DFT results

According to HSE06 hybrid DFT, F on O's site next to F on O's site in HfO2 in Pca21 (charge -1, spin 1/2, on the O site with 3 Hf at a mean 2.10 Å and the O site with 4 Hf at a mean 2.18 Å, about C1 symmetry, nucleus: Hf with 7 O at 2.03 to 2.27 Å, 5.87 Å from the atom with the most spin) (remark: hardly checked against measurements for such a metal; this charge is never the stable one; the electron may be partly the host's own; the orbital term is left out, and may be large; the isotropic part lacks core polarization) has an isotropic hyperfine coupling constant of ¹⁷⁷Hf of 8.98 MHz and a dipolar ¹⁷⁷Hf hyperfine coupling constant T (A∥ = a_iso + 2T) of 0.33 MHz. At the HSE06 hybrid DFT level, the F_O–Sc_Hf pair in HfZrO4 in Pc (polar orthorhombic phase, Hf and Zr in alternate (001) planes, charge +1, spin 1/2, on the O site with 2 Hf and 1 Zr at a mean 2.11 Å, about C1 symmetry, nucleus: Hf with 7 O at 2.02 to 2.26 Å, 3.18 Å from the atom with the most spin) (remark: a lower, rearranged state exists; the isotropic part lacks core polarization) shows an isotropic hyperfine coupling constant of ¹⁷⁷Hf of -1.94 MHz and a dipolar ¹⁷⁷Hf hyperfine coupling constant T (A∥ = a_iso + 2T) of 0.20 MHz. At the DD-PBE0 on HSE06 geometries level, the Hf_Al–Ti_Al pair in AlN (charge 0, spin 1, about C1 symmetry, nucleus: Hf with 4 N at 2.02 to 2.09 Å, part of the defect, 2.91 Å from the atom with the most spin) (remark: hardly checked against measurements for such a metal; the isotropic part lacks core polarization) shows an isotropic hyperfine coupling constant of ¹⁷⁷Hf of 22.1 MHz and a dipolar ¹⁷⁷Hf hyperfine coupling constant T (A∥ = a_iso + 2T) of 11.1 MHz. At the r2SCAN on HSE06 geometries level, the B_Si–V_O pair in hafnon (HfSiO4) (charge +2, spin 1/2, about Cs symmetry, nucleus: Hf with 8 O at 2.10 to 2.26 Å, 4.15 Å from the atom with the most spin, mean of 2 alike) (remark: the isotropic part lacks core polarization) shows an isotropic hyperfine coupling constant of ¹⁷⁷Hf of -2.25 MHz and a dipolar ¹⁷⁷Hf hyperfine coupling constant T (A∥ = a_iso + 2T) of -0.07 MHz. At the HSE06 hybrid DFT level, Hf on In's site next to Mg on In's site in bixbyite In2O3 in Ia-3 (charge +1, spin 1/2, on the In site with 6 O at a mean 2.18 Å and the In site with 6 O at a mean 2.19 Å, about C1 symmetry, nucleus: Hf with 6 O at 2.04 to 2.18 Å, part of the defect, 4.98 Å from the atom with the most spin) (remark: the isotropic part lacks core polarization) shows an isotropic hyperfine coupling constant of ¹⁷⁷Hf of -0.04 MHz and a dipolar ¹⁷⁷Hf hyperfine coupling constant T (A∥ = a_iso + 2T) of 0.07 MHz. At the r2SCAN on HSE06 geometries level, the Hf_La–H_i pair in hexagonal La2O3 in P-3m1 (charge -1, spin 1/2, about Cs symmetry, nucleus: Hf with 5 O at 2.05 to 2.12 Å and 1 H at 2.10 Å, part of the defect, 4.13 Å from the atom with the most spin) (remark: hardly checked against measurements for such a metal; a lower, rearranged state exists; the cell is far too small for this state; the isotropic part lacks core polarization) shows an isotropic hyperfine coupling constant of ¹⁷⁷Hf of 11.1 MHz and a dipolar ¹⁷⁷Hf hyperfine coupling constant T (A∥ = a_iso + 2T) of 0.34 MHz.